Calculated properties

Crystal  Space group  Method  Result
Ge2Rh2Y3  Pbcm, No. 57  r2SCAN  mean Bader charge (Y) 1.61 e; mean Bader charge (Rh) -1.36 e; mean Bader charge (Ge) -1.06 e
Ni3Si4Y2Zn  P-4m2, No. 115  r2SCAN  mean Bader charge (Y) 1.72 e; mean Bader charge (Ni) -0.88 e; mean Bader charge (Zn) -0.04 e; mean Bader charge (Si) -0.19 e
AlGaMg  Pnma, No. 62  r2SCAN  mean Bader charge (Mg) 1.55 e; mean Bader charge (Ga) -2.52 e; mean Bader charge (Al) 0.96 e
AuSc2Se  Cmcm, No. 63  r2SCAN  mean Bader charge (Sc) 1.65 e; mean Bader charge (Au) -1.81 e; mean Bader charge (Se) -1.49 e
BaMg30NiO32  P4/mmm, No. 123  r2SCAN+U  mean Bader charge (Ba) 1.35 e; mean Bader charge (Mg) 1.74 e; mean Bader charge (Ni) 1.25 e; mean Bader charge (O) -1.72 e
Co2Ge4Y3  C2/m, No. 12  r2SCAN  mean Bader charge (Y) 1.72 e; mean Bader charge (Co) -0.70 e; mean Bader charge (Ge) -0.94 e
Al4CaRuSi2  P4/mmm, No. 123  r2SCAN  mean Bader charge (Ca) 1.39 e; mean Bader charge (Ru) -4.34 e; mean Bader charge (Al) 1.74 e; mean Bader charge (Si) -2.00 e
Ba2Te3O10  C2/m  r2SCAN  mean Bader charge (Ba) 1.68 e; mean Bader charge (Te) 3.03 e; mean Bader charge (O) -1.25 e
Zr2FeGe2  P4/mbm  r2SCAN  mean Bader charge (Zr) 1.40 e; mean Bader charge (Fe) -0.14 e; mean Bader charge (Ge) -1.33 e
C5ScTa5  C2/m, No. 12  r2SCAN  mean Bader charge (Sc) 1.70 e; mean Bader charge (Ta) 1.65 e; mean Bader charge (C) -1.99 e
ordered BaTe0.5S0.5  Pmmn, No. 59  r2SCAN+rVV10  mean Bader charge (Ba) 1.44 e; mean Bader charge (Te) -1.39 e; mean Bader charge (S) -1.48 e
Y2RhAuIn4  Amm2  r2SCAN  mean Bader charge (Y) 1.67 e; mean Bader charge (Rh) -1.35 e; mean Bader charge (Au) -1.53 e; mean Bader charge (In) -0.12 e